DFT results

[MS-PBEl] ZnSrSi (P6₃/mmc), cell parameters taken from BaZnSi: density of states within about 0.2 eV of the Fermi energy = 0.281 states/eV per atom
[HSE06 hybrid DFT] Sn₂CuAu₂Co (Immm), +1.5% strain along [100], no Poisson relaxation (remark: not the ground state): density of states within about 0.2 eV of the Fermi energy = 0.315 states/eV per atom, spin polarization near the Fermi level = -15.45 %, highest spin magnetic moment among all atomic sites = 2.056 Bohr magnetons
[DFT-LDA] MoZr₃ (Cmmm): density of states within about 0.2 eV of the Fermi energy = 1.280 states/eV per atom
[r2SCAN meta-GGA] NiAlGe (F-43m), at 12 GPa: density of states within about 0.2 eV of the Fermi energy = 0.308 states/eV per atom, ⟨vF⟩ = 9.535 10⁵ m/s
[WC] AuNb₃ (Pm3̄n): density of states within about 0.2 eV of the Fermi energy = 1.474 states/eV per atom
[HSE06 hybrid DFT] CePdBi (P63/mmc): density of states within about 0.2 eV of the Fermi energy = 0.134 states/eV per atom, spin polarization near the Fermi level = 71.04 %, highest spin magnetic moment among all atomic sites = 1.018 Bohr magnetons
[sX-LDA] ZnRuZrSc (F4̄3m): density of states within about 0.2 eV of the Fermi energy = 0.588 states/eV per atom
[DFT (PBEsol)] Co₂MoB₂ (I4/mmm): density of states within about 0.2 eV of the Fermi energy = 0.660 states/eV per atom, Voigt–Reuss–Hill shear modulus = 187.0 GPa, Young's modulus (Voigt–Reuss–Hill average) = 470.1 GPa, elastic tensor component C11 = 520.8 GPa, elastic tensor component C12 = 232.5 GPa, elastic tensor component C13 = 209.5 GPa
[HSEsol+SOC] IrPdSrGe₂ (I4̄m2): density of states within about 0.2 eV of the Fermi energy = 0.434 states/eV per atom
[r2SCAN meta-GGA] Ti3Sn (Pm-3m), +0.8% biaxial strain in the (001) plane: density of states within about 0.2 eV of the Fermi energy = 1.263 states/eV per atom, ⟨vF⟩ = 2.119 10⁵ m/s, strain energy Es = 0.772 meV per atom, average in-plane stress (tensile positive) = 0.691 GPa
[HSE06 hybrid DFT] ZnTi₃ (P6₃/mmc): density of states within about 0.2 eV of the Fermi energy = 0.972 states/eV per atom
[r2SCAN+D3(BJ)] RuWV₄ (Cmmm), (001) biaxial strain, ε = -1%: density of states within about 0.2 eV of the Fermi energy = 0.466 states/eV per atom, strain energy Es = 3.592 meV per atom, average in-plane stress (tensile positive) = -4.353 GPa
[DFT-LDA] Sn₂Ca (Cmcm) (remark: doubtful): density of states within about 0.2 eV of the Fermi energy = 0.581 states/eV per atom
[r2SCAN meta-GGA] Sn₄NiMn₃Lu₂ (C222): density of states within about 0.2 eV of the Fermi energy = 0.552 states/eV per atom, spin polarization near the Fermi level = -51.56 %, highest spin magnetic moment among all atomic sites = 3.975 Bohr magnetons
[optB88-vdW] YMg₂ (I4/mmm): density of states within about 0.2 eV of the Fermi energy = 0.854 states/eV per atom, ⟨vF⟩ = 4.808 10⁵ m/s
[PBEsol+SOC] Ni₂PtCo₃ (P3m1): density of states within about 0.2 eV of the Fermi energy = 1.132 states/eV per atom, highest spin magnetic moment among all atomic sites = 1.786 Bohr magnetons, maximum absolute site-resolved orbital moment m_orb = 0.086 Bohr magnetons